| crystal | symmetry | case | theory | result |
|---|---|---|---|---|
| CoTa2P | Amm2 | - | PBEsol | mean atomic volume 14.0 A^3/atom |
| In3P2As | P-3m1 | - | optB88-vdW | formation energy from the elements -0.03 eV/atom |
| W2ZrS5Se | Cm | biaxially strained by +1.5% in the (001) plane | rev-vdW-DF2 | mean atomic volume 20.6 A^3/atom |
| GaAlN2 | I-42d | -2.25% biaxial strain in the (001) plane | HSE06 | theoretical bandgap energy 4.43 eV |
| Hg3K3Rb3Te2Se | Imm2 | - | PET-OMAD-S+D3(BJ) (machine-learned potential) | largest normal-mode wavenumber at the simulation cell's Brillouin-zone center 132.5 cm^-1; ΔE_mix vs. F-43m RbKHgTe and F-43m RbKHgSe -4.220 meV per atom |
| MgPd2Al | Fm-3m | - | r2SCAN | e-ph coupling constant 0.320; electron mean free path at 300 K 18.14 nm |
| CuNa4KO2Se | P4/mmm | - | r2SCAN+D3(BJ) | formation energy from the elements -1.27 eV/atom |
| Hg3Cd3S4Se2 | P3m1 | - | MACE-MPA-0 (machine-learned potential) | incompressibility 45 GPa |